- barium hafnium sulfide (#156), (11-20) surface, 6.7 Å film: PBE0@PBE electron affinity 2.70 eV
- AlInO3 (#161), (11-20) surface, 7.7 Å film: r²SCAN electron affinity 4.45 eV
- Cd2Sn3O8 (C2/m): MACE-MPA-0 (machine-learned potential) volume 14.2 Å³ per atom
- BaCu2O2 (#141): PBEsol highest zone-centre vibration of the computed cell 611.7 cm⁻¹
- In2AlPAs2 (#8), (010) surface, 4.2 Å film: LDA electron affinity 3.76 eV
- NbSe2Br2 (#2): PBE+D3(BJ) mean electron effective mass 1.20 electron masses
- Cu2GeSe3 (Cm), Bi substituting for Ge, 1 in 5: r²SCAN density of states within about 0.4 eV of the Fermi level 0.205 states/eV per atom
- zirconium titanate (#12), (100) surface, 5.1 Å film: revPBE electron affinity 3.10 eV
- Mg4HfTiO8 (C2/m), neutral H interstitial, 28-atom cell: r²SCAN (remark: doubtful) net spin moment of the cell 1 μB, largest spin moment on one atom 0.341 μB
- PtNiSi2 (#31): WC formation energy -0.60 eV per atom
- HfTi2NbSi8 (Pm), neutral Si vacancy (site 7 of 8), 24-atom cell: r²SCAN mean outward shift of the defect site's first shell of neighbours -0.010 Å, largest shift of a host atom 0.106 Å
- Mo2SeTe3 (Pm), sheet, 2 layers: PBE+D3(BJ) density of states within about 0.2 eV of the Fermi level 0.332 states/eV per atom